Simulation summary

PBEsol+DMFT run on Te5Zr in Cmcm, Pd dopant on a Zr site, substituted fraction x = 1/6 finished: largest lasting moment of a d shell in the paramagnet = 0.028 μB, largest instantaneous moment of a d shell = 0.707 μB
optPBE-vdW run on BaCaPt in P4/nmm, (100) surface, 11.8 Å film (remark: doubtful: it includes the strain energy of another functional's geometry) finished: surface energy = 0.52 J/m2
vdW-DF3-opt2 run on Ag4HgGe2S7 in Cc finished: theoretical widest gap near the Fermi level = 0.455 eV, theoretical gap between filled and empty levels = 0.455 eV
DFT (r2SCAN) run on (11-20)-oriented C2CrMo3N2 surface in P3m1, 5.6 Å thick finished: work function = 4.17 eV
hybrid DFT (HSE06) run on Hf2TaNbCr2N6 in C2 (remark: doubtful) finished: formation energy = -1.16 eV/atom
optPBE-vdW run on (101)-oriented CoRhTa4 surface in P4/mcc, 7.8 Å thick finished: density of states within about 0.2 eV of the Fermi level = 1.077 states/eV per atom
DFT (PBEsol) run on AgMg3Sr4 in P4/mmm finished: volume = 33.2 Å³/atom
B3LYP run on Cl3CsPd in Ibam, Au dopant on a Pd site, substituted fraction x = 1/8 finished: theoretical gap between filled and empty levels = 2.168 eV, net spin moment of the cell = 1 μB, largest spin moment on one atom = 0.450 μB
PET-OMAD-S (machine-learned potential) run on Ge2NbTaY in F222 finished: energy of mixing from YTa2Ge2 and YNb2Ge2 in the I4/mmm structure = -1.003 meV/atom
DFT (r2SCAN) run on delafossite CuAlO2 in R-3m, As substituting for O, 1 in 14 finished: lattice constant a = 2.894 Å, lattice constant c = 17.52 Å, mean distance from the doped site to its 4 nearest neighbours = 2.305 Å, change in volume per atom = 7.035 %
DFT (r2SCAN) run on orthorhombic Pt3Si, Au dopant on a Pt site (10-fold site), Au doping level: 8.33% finished: density of states within about 0.4 eV of the Fermi level = 0.313 states/eV per atom
DFT (r2SCAN) run on Ba2Ga4Ge3Zn in P-4m2, neutral missing Ba atom, 30-atom host supercell, chemical potentials taken from the elemental phases (remark: doubtful) finished: formation energy = 3.06 eV
DFT (PBEsol) run on ordered In0.5Ga0.5Se in P-1 finished: shear modulus (Hill average) = 13.00 GPa, Young's modulus (Hill average) = 32.78 GPa, highest zone-centre vibration of the computed cell = 275.4 cm⁻¹, Poisson's ratio (Hill average) = 0.261, longitudinal speed of sound in a polycrystal = 2.695 km/s, transverse speed of sound in a polycrystal = 1.533 km/s
DFT (r2SCAN) run on V2Ru in I4/mmm, Pd substituting for Ru, 1 in 9 finished: density of states within about 0.4 eV of the Fermi level = 0.874 states/eV per atom
DFT (PBEsol) run on CoMnNi2 in P4/mmm finished: density of states within about 0.4 eV of the Fermi level = 1.359 states/eV per atom, shear modulus (Hill average) = 117.5 GPa, Young's modulus (Hill average) = 296.2 GPa, elastic constant C11 = 282.4 GPa, elastic constant C12 = 171.9 GPa, elastic constant C13 = 151.1 GPa
MS-B86bl run on Heusler Co2MnSn, Li dopant on a Co site, Li doping level: 25% finished: density of states within about 0.4 eV of the Fermi level = 0.455 states/eV per atom, spin polarisation near the Fermi level = 5.49 %, net spin moment of the cell = 9.432 μB, largest spin moment on one atom = 3.457 μB